Computed values

HSE06 hybrid DFT predicts that interstitial H in β-Si3N4 [P63/m] (net spin 1 μB at charge 0 and 0 μB at charge -1, in a metastable form at charge 0) (remark: one charge is never the lowest (negative U); from an extrapolated curve; such barriers missed their lab check, and real ones can be far lower) has a classical capture barrier from the configuration-coordinate curves (hole capture at charge -1) of 0.08 eV.

r2SCAN + Boltzmann transport gives Mo/Si-terminated A15 Mo3Si(100) with 15.7 O atoms per nm², deposited at random and annealed (mean of 2 samples, 95 Å² surface cell) (remark: this method missed its lab check on pure metals) a diffuseness 1 - p of electron scattering (share of drift momentum lost, 0 if specular) of 0.765, an added resistivity times thickness per surface of a thick film (averaged over current directions) of 15.27 μΩ cm nm, an added resistivity times thickness per surface of a thick film (current along the less resistive of two perpendicular surface axes) of 14.93 μΩ cm nm and an added resistivity times thickness per surface of a thick film (current along the more resistive of two perpendicular surface axes) of 15.62 μΩ cm nm.

transition-state theory on r2SCAN+rVV10 gives the reaction Si-C + HF → Si-F + H-C of one molecule with one Si-C bond in hydrogenated amorphous silicon carbide (SiC:H) with 42% H (modelled as Si40C44H60) (at one 1.95 Å bond picked as typical, with the attacked Si bonded to 1 H and 3 C, and the leaving C to 4 Si at angles of 108°, 109° and 110° to the bond) (remark: not checked against measurements; the glass is a bond-switching model; may be several orders of magnitude too high; the highest of 2 saddles; a higher saddle may lie on the way; no tunnelling or back reaction) a log10 of the rate constant in s⁻¹ (once the molecule is beside the bond, 25 °C) of -21.1 and a log10 of the rate per bond in s⁻¹ (in equilibrium with the gas at 1 bar, 25 °C) of -26.3.

r2SCAN+rVV10 gives layered hexagonal (held flat) GaN with Sc on 8.33% of the cation sites (stress-free, one quasi-random Ga44Sc4N48 cell) a volume per cation site of 22.47 Å³ and a c/a ratio of 1.394.

r2SCAN+rVV10 gives WF6 adsorbed on hydroxylated monoclinic HfO2(-111), with 2.3 terminal OH, 2.3 bridging OH and 2.3 H2O per nm² (coverage 0.76 per nm², intact) (remark: a bond of the surface opens) a deformation energy of the surface of 2.13 eV, a deformation energy of the adsorbate of 4.52 eV, an interaction energy of the deformed adsorbate and surface of -9.42 eV and a nonlocal dispersion term of the adsorption energy of -0.60 eV.

harmonic transition-state theory on optB88-vdW//rev-vdW-DF2 predicts that Al–Br bond cleavage in adsorbed AlBr on Mo(321), leaving Al* and Br* (remark: the same calculation in rev-vdW-DF2 missed its lab check on barriers) has a log10 of the forward rate constant in s⁻¹ (200 °C) of 11.6, a log10 of the forward rate constant in s⁻¹ (300 °C) of 11.7, a log10 of the forward rate constant in s⁻¹ (400 °C) of 11.8, a log10 of the backward rate constant in s⁻¹ (300 °C, per site at unit coverages) of 7.9 and a log10 of the reaction probability per collision from the gas (300 °C) of 0.0.

HSE06 on r2SCAN geometries predicts that substitutional Sb on the As site at the (111) intrinsic stacking fault in aluminum arsenide [F-43m] (charge state 0) (remark: not checked against measurements) has a segregation energy (on the site nearest the fault plane, negative if bound) of -0.014 eV.

r2SCAN meta-GGA predicts that an O atom (bonded to 1 In, 1 Ga and 1 Zn; 2.86 Å from the defect) at interstitial H (charge -1; as a hydroxyl; nearest metals Ga at 2.4 Å, Ga at 2.5 Å, Zn at 2.5 Å, Ga at 2.8 Å and In at 2.8 Å) in non-crystalline InGaZnO4 formed by cooling at 3 kelvin per picosecond (remark: such values missed their lab check; a learned potential made the glass; the structure isn't a minimum in HSE06; metals trap two of the electrons, and in HSE06 such forms are almost never as stable as charge +1; includes a lasting rearrangement of the glass) has a quadrupole coupling C_Q of ¹⁷O of 4.86 MHz and a field-gradient asymmetry η of 0.73.

r2SCAN+rVV10//rev-vdW-DF2 gives the reaction Rh(CH3)(CO)2* + H* → Rh(CO)2* + CH4* on Rh(111) (remark: this method puts whole depositions too far uphill; the slab's lower magnetic state isn't used) a reaction energy (each species adsorbed separately) of 0.03 eV.

PBE0-D3(BJ)//ωB97X-D3(BJ) predicts that the gas-phase dissociation thd → (CH3)3CC(O)CHCO + tBu (parent molecule: the neutral radical of the 2,2,6,6-tetramethyl-3,5-heptanedionato ligand) (remark: not checked against measurements) has a bond dissociation energy at 0 K of 0.83 eV.

HSE06 on r2SCAN+rVV10 geometries predicts that ZB GaN containing 8.33% ytterbium (cation basis) (zero pressure, one Ga44Yb4N48 SQS) (remark: not checked against measurements; 4f levels left out) has a highest filled level relative to the wurtzite phase's (aligned at the anions) of -0.02 eV and a lowest empty level relative to the wurtzite phase's (aligned at the anions) of -0.16 eV.

HSE06 on r2SCAN geometries predicts that As-site Ga at a perfect (undissociated) screw dislocation in gallium(III) arsenide [F-43m] (Burgers vector 1/2⟨110⟩, line along ⟨110⟩, core structure: glide set, reconstructed with a double period, one defect per 16.0 Å of line) (remark: the same calculation in r2SCAN missed its lab check in Si) has a binding energy to the dislocation (positive if they attract, Fermi level at mid-gap, charge 0 at the core and -1 in the bulk) of 1.51 eV, a binding energy to the dislocation (positive if they attract, charge 0) of 1.86 eV, a binding energy to the dislocation (positive if they attract, charge -1) of 1.43 eV and a binding energy to the dislocation (positive if they attract, charge -2) of 1.20 eV.

HSE06-D3(BJ)//r2SCAN+rVV10 predicts that the reaction SiHCl* → Si* + HCl(g) (elimination from an adsorbed fragment; the group's Cl leaves with one of its own H atoms) bridging neighbouring atoms of two dimers in one row (Ge and Ge) on Si(001)-(2×1) with first-layer atoms of Ge and all other surface sites capped by H (2.36 nm² surface cell) (remark: not checked against measurements) has a reaction energy (to the separated products) of 2.04 eV, a reaction energy (to the adsorbed products, before desorption) of 1.81 eV and a desorption energy of the gaseous product of 0.23 eV.

r2SCAN+rVV10 on rescaled rev-vdW-DF2 geometries gives inward migration of N at the RuAl(100) surface with Al termination (θ_N = 1.4 atoms/nm², lowest surface minimum → lowest subsurface minimum ≤ 2.15 Å deep) (remark: not checked against measurements) an overall barrier (without zero-point energy) of 3.10 eV.

DFT-LDA gives cerium-doped ZrO2 in the polar Pca2_1 phase, Ce on 6.25% of cation sites ((001) film, equibiaxial strain -2%, one SQS realization (Zr30Ce2O64), lowest unconstrained path found for polarization switching in 32 f.u.) (remark: not checked against measurements) a switching barrier of 21.0 meV per formula unit.

scalar-relativistic LDA gives an isolated system of one neutral copper atom and one neutral lanthanum atom (state: lowest found, energy reference: free atoms) (remark: not checked against measurements) an interaction energy (2.2 Å apart) of -2.528 eV.

GGA-PBEsol gives the (103)[010] symmetric tilt grain boundary in θ-CuAl2 (remark: not checked against measurements) a work of separation of 2.27 J/m².

RPBE predicts that a vacancy on the hcp Ru(10-11) surface (in a larger cell of 144 sites, ideal cut, lowest-energy termination) (remark: the same calculation in r2SCAN missed its lab check on pure metals' adatoms) has a migration barrier (along [010]) of 1.04 eV and a migration barrier (across [010]) of 1.38 eV.

r2SCAN+rVV10 gives AlN(10-10), with one OH on each top Al and one H on each top N, after adsorbing 4.3 HF per nm² (0.93 nm² cell) (remark: a rebuilt layer, which a real surface needn't reach; the starting surface has a lower form) a shift of the vacuum level from the unmodified surface (against the potential deep in the slab) of -1.26 eV.

optB88-vdW//rev-vdW-DF2 predicts that CH3C(CH3)O_ads → CH3CCH3_ads + O_ads on silicon-terminated TiSi2(111) with the C54 structure (remark: the same calculation in rev-vdW-DF2 missed its lab check) has an activation barrier from the adsorbed reactant of 0.48 eV and an energy of the transition state relative to the gas-phase reactant of -0.75 eV.

rev-vdW-DF2 on r2SCAN+rVV10 geometries gives one NH3 molecule in amorphous H12Si108 (a-Si:H, 10 at.% H) (most stable site in a single supercell, center 2.64 Å from the nearest unperturbed host atom, shortest guest–host distance d(H–H) = 1.87 Å) (remark: not checked against measurements; a learned potential made the glass; bonds of the glass change; counted from a lower form of the glass) a solution energy (from the free gas, negative if bound) of -1.02 eV.

transition-state theory on HSE06-D3(BJ)//r2SCAN+rVV10 gives the reaction [C5H7O2]* + MoO2Cl2 → Cl* + [C5H7O2]MoO2Cl* at a full inhibitor layer of acetylacetone (enol) (bound by Hacac + OH* → C5H7O2* + H2O; 0.7 per nm²) on methylated amorphous SiO2 as a model for SiOCH, with 2.8 Si–CH3 nm⁻² and 1.4 OH nm⁻² (at a gas pressure of 10 Pa, in a 1.45 nm² simulation cell) (remark: not checked against measurements; from a constrained structure, not a true saddle; one patch of a glass that a learned potential made; the slab may have a lower form; with estimated vibrations) a log10 of the rate constant of the reaction from the adsorbed state in s⁻¹ (400 °C) of -4.8.

PBE0-D3(BJ)//ωB97X-D3(BJ) gives the gas-phase ion-pair formation e⁻ + GaEt2 → GaEt⁺ + C2H5⁻ + e⁻ (remark: not checked against measurements) a thermochemical threshold energy at 0 K of 8.92 eV.

GGA-PBEsol gives a coherent rutile TiO2/GeO2 multilayer with periodic (100) stacking (1 and 1 cation planes in turn, stress-free, space group Cmmm, the ideal rutile cell's axes) (remark: the same calculation in r2SCAN+rVV10 missed its lab check; undoped rutile TiO2 comes out much too soft) a soft-mode frequency along a of 234 cm-1, a soft-mode frequency along b of 234 cm-1, a soft-mode frequency along c of 96 cm-1, a soft-mode share of the ionic permittivity along a of 0.53, a soft-mode share of the ionic permittivity along b of 0.53 and a soft-mode share of the ionic permittivity along c of 0.86.